Calculated properties

## Mo(110) (clean surface), surface Mo atom (bonded to 10 Mo, and to O of the adsorbate; 0.1 Å above the adsorbate-free surface's top heavy atom) beside intact adsorbed MeOH, adsorption density 0.89 nm⁻²
r²SCAN+rVV10 results
remark: at best metastable, as a reacted form is lower
shortest bond length Mo-Mo: 2.73 Å
longest bond length Mo-Mo: 3.17 Å
bond length Mo-O (to the adsorbate): 2.25 Å

## gaseous GaCl(OH2)⁺, doublet, cation of: aquachlorogallium
ωB97X-D3(BJ) results
Ga-Cl distance: 2.096 Å
Ga-O distance: 2.024 Å
Cl-Ga-O angle: 103 degrees

## Pt (space group Fm-3m), free-standing 1.76 nm thick (100) film, 9 atomic layers, 300 K, current along [001]
PBEsol + non-self-consistent spin-orbit coupling results
remark: not checked against measurements
ballistic conductance per width (Fermi level shifted by -0.2 eV): 31.3 G₀/nm
ballistic conductance per width (Fermi level shifted by -0.1 eV): 31.9 G₀/nm
ballistic conductance per width (Fermi level shifted by +0.1 eV): 26.9 G₀/nm
ballistic conductance per width (Fermi level shifted by +0.2 eV): 24.7 G₀/nm

## tetragonal P42/nmc Hf0.5Zr0.5O2 with Si substituting 6.25% of the cations, lattice-matched to the polar phase's (111) plane under -3% biaxial strain, own minimum-energy orientation, cation disorder from a single Hf15Zr15Si2O64 SQS
r²SCAN results
remark: not checked against measurements; the tetragonal cell is distorted, and is tetragonal only on average
shortest edge of the pseudocubic cell: 5.056 Å
middle edge of the pseudocubic cell: 5.111 Å
longest edge of the pseudocubic cell: 5.249 Å

## amorphous In-Ga-Zn oxide (In:Ga:Zn = 1:1:4), Zn atom (bonded to 4 O; 3.73 Å from the defect) (the higher in coupling of 2 such) at an O vacancy holding one H (charge +1; as H on metal; the missing O was bonded to 4 Zn; nearest metals Zn at 2.0 Å, Zn at 2.0 Å, Zn at 2.0 Å, Zn at 3.0 Å and Zn at 3.4 Å)
r²SCAN results
remark: such values missed their lab check; a learned potential made the glass
quadrupole coupling C_Q of ⁶⁷Zn: 17.1 MHz
field-gradient asymmetry η: 0.52

## CCHCCHCHCC on Ru(10-11)
rev-vdW-DF2 results
net Bader charge on the adsorbate: -1.54 e
work function change on adsorption (one adsorbate per 0.93 nm²): -0.65 eV
highest harmonic wavenumber of the adsorbate: 3033 cm-1

## reaction AlH2(EtCp)* → AlH2* + (EtCp)* on Al/Co-terminated CoAl(110)
harmonic transition-state theory on r²SCAN+rVV10//rev-vdW-DF2 results
remark: the same calculation in rev-vdW-DF2 missed its lab check on barriers; the saddle has no imaginary mode on a rigid slab; the energy of spin polarization is rev-vdW-DF2's; the slab's lower magnetic state isn't used
log10 of the forward rate constant in s⁻¹ (200 °C): 5.5
log10 of the forward rate constant in s⁻¹ (300 °C): 6.9
log10 of the forward rate constant in s⁻¹ (400 °C): 7.8
log10 of the backward rate constant in s⁻¹ (300 °C, per site at unit coverages): 8.1
log10 of the reaction probability per collision from the gas (300 °C): 0.0

## reaction Ir(acac)(CO)* → Ir(acac)* + CO* on Si-terminated IrSi(011) (axes b < a < c), acac: acetylacetonate
RPBE//rev-vdW-DF2 results
remark: this method puts whole depositions too far uphill
reaction energy (each species adsorbed separately): 0.81 eV

## scandium–bismuth neutral-atom pair in isolation, lowest-lying state found, central collision (b = 0), energy in the centre-of-mass frame
scalar-relativistic r²SCAN results
remark: not checked against measurements
distance of closest approach (at 300 eV): 0.903 Å
distance of closest approach (at 1000 eV): 0.652 Å
distance of closest approach (at 3000 eV): 0.4612 Å

## reaction AlH(acac)* → Al(acac)* + H* on Cu(111), acac: acetylacetonate
optB88-vdW//rev-vdW-DF2 results
remark: this method puts whole depositions too far uphill
reaction energy (each species adsorbed separately): 0.01 eV

## Si-Si bond cleavage in SiH(OSiH3)(SiH3)-SiH3 (a cluster model of the native oxide on silicon) by HF2⁻ in aqueous solution, 3 extra explicit H2O, [etchant] = 1 M, associative pathway
ωB97M-V/SMD//B3LYP-D4 results
remark: this method missed its lab check; rough, as its top isn't a saddle
gas-phase electronic part of the Gibbs energy barrier at 25 °C: -10.8 kJ/mol
continuum solvation part of the Gibbs energy barrier at 25 °C: 28.2 kJ/mol
zero-point part of the Gibbs energy barrier at 25 °C: 9.1 kJ/mol
thermal enthalpy part of the Gibbs energy barrier at 25 °C: 1.5 kJ/mol
entropic (-TΔS) part of the Gibbs energy barrier at 25 °C: 49.9 kJ/mol

## isolated slab with 6 metal-atom layers built from bulk ferroelectric Pca21 HfO2 in the (100) orientation, unpassivated surfaces, 2×1 lateral cell, c as the polar axis
r²SCAN+rVV10 results
remark: this method missed its lab check
change from the bulk in the spacing between cation layers 1 and 2 (counted from the surface, mean of both faces): 1.4 %
change from the bulk in the spacing between cation layers 2 and 3 (counted from the surface, mean of both faces): 1.0 %
change from the bulk in the spacing between cation layers 3 and 4 (counted from the surface, mean of both faces): 0.6 %